First-principles data

compound & symmetry & case & functional & remark & result & expt. \\
\hline
L12 MnNi₃ & Pm3̄m & +0.5% (111) biaxial strain & r²SCAN & - & Fermi-level density of states 0.421 states/eV per atom; mean carrier speed at the Fermi energy 4.623 10⁵ m/s; DOS spin polarization near E_F -24.62 %; maximum spin magnetic moment on a single atom 3.479 μ_B & unstrained MnNi3 (Pm-3m): ordered moment 3.15 μB (for Mn, atomically ordered alloy, approximate value) \\
orthorhombic BaRbFe₄As₄ & Cmmm & magnetic ordering: ferromagnetic & LDA & - & Fermi-level density of states 0.881 states/eV per atom; maximum spin magnetic moment on a single atom 0.000 μ_B & - \\
monoclinic CdCu₃O₄ & Pm & - & PBE & - & Fermi-level density of states 0.603 states/eV per atom & - \\
SnTiS2Se2 & P3m1 & - & PBE+D3(BJ) & - & Fermi-level density of states 0.561 states/eV per atom & - \\
HgPb2Sn & Cm & - & LDA (VWN) & - & Fermi-level density of states 0.495 states/eV per atom; mean carrier speed at the Fermi energy 10.31 10⁵ m/s & - \\
titanium nitride (TiN) & - & P = 12 GPa & PBEsol & - & Fermi-level density of states 0.391 states/eV per atom; mean carrier speed at the Fermi energy 7.591 10⁵ m/s & - \\
HfFeSe & F-43m & - & rSCAN & - & Fermi-level density of states 0.027 states/eV per atom & - \\
rock salt yttrium monoselenide & Fm3̄m & - & vdW-DF2 & - & Fermi-level density of states 0.608 states/eV per atom; mean carrier speed at the Fermi energy 7.196 10⁵ m/s & - \\
orthorhombic selenium (Se) & Pmc2₁ & P = 1.5 GPa & PBE+D2 & - & Fermi-level density of states 0.481 states/eV per atom & - \\
L10 NiFe & - & P = 10 GPa & PBEsol & - & Fermi-level density of states 0.586 states/eV per atom; mean carrier speed at the Fermi energy 4.779 10⁵ m/s; DOS spin polarization near E_F -18.27 %; maximum spin magnetic moment on a single atom 2.435 μ_B & Fe0.5Ni0.5 (alloy, Fm-3m) at ambient pressure: ordered moment 2.6 μB (for Fe, neutron diffraction and magnetometry) \\
A15 Mo3Pt & Pm-3n & - & optB88-vdW & - & Fermi-level density of states 0.794 states/eV per atom & - \\
trigonal RuCoNi & P3m1 & at the lattice parameters of RuCoRh & PBEsol & - & Fermi-level density of states 1.483 states/eV per atom; mean carrier speed at the Fermi energy 2.721 10⁵ m/s; DOS spin polarization near E_F -23.28 %; maximum spin magnetic moment on a single atom 1.610 μ_B & - \\
rhombohedral LaNbC₂ & R3̄m & at the lattice parameters of YNbC₂ & PBEsol & - & Fermi-level density of states 0.177 states/eV per atom; mean carrier speed at the Fermi energy 4.812 10⁵ m/s & - \\
CoNiSi4 & R-3m & - & PBEsol & - & Fermi-level density of states 0.196 states/eV per atom & - \\
CuZnInSb2 & Pmmm & - & PBE & doubtful & Fermi-level density of states 0.459 states/eV per atom & - \\
tetragonal bismuth vanadate (BiVO₄) & P4̄m2 & P = 20 GPa & rev-vdW-DF2 & - & Fermi-level density of states 0.817 states/eV per atom & - \\
rhombohedral SnSb₂O₄ & R3̄m & P = 2 GPa & PBE+D3(BJ) & - & Fermi-level density of states 0.180 states/eV per atom & - \\
tetragonal Mg₇La & P4/mmm & biaxially strained by +2% in the (001) plane, cell otherwise fixed & PBE+SOC & - & Fermi-level density of states 0.558 states/eV per atom & - \\
HfTiN & Pmn21 & - & PBEsol & - & Fermi-level density of states 0.472 states/eV per atom & - \\
orthorhombic Ni₂GaAs & Pmn2₁ & - & LDA & doubtful & Fermi-level density of states 0.362 states/eV per atom & - \\
tetragonal Zr₂CN & P4/mmm & +1.5% [100] uniaxial strain & PBEsol & - & Fermi-level density of states 0.243 states/eV per atom; mean carrier speed at the Fermi energy 7.940 10⁵ m/s; strain energy E_s 3.480 meV per atom; uniaxial stress σ (positive in tension) 6.071 GPa & - \\
ThCr2Si2-type BaNi₂As₂ & - & +2.25% (001) biaxial strain & PBEsol & - & Fermi-level density of states 0.720 states/eV per atom; strain energy E_s 5.384 meV per atom; direction-averaged in-plane stress σ_ip (positive for tension) 2.131 GPa & - \\
Fe2CoNi & P4/mmm & -0.75% uniaxial strain along [100] & rev-vdW-DF2 & - & Fermi-level density of states 1.176 states/eV per atom; mean carrier speed at the Fermi energy 2.879 10⁵ m/s; DOS spin polarization near E_F -30.15 %; maximum spin magnetic moment on a single atom 2.455 μ_B & - \\
tetragonal TiNbO₄ & I4̄m2 & P = 7.5 GPa & PBEsol & - & Fermi-level density of states 0.635 states/eV per atom & - \\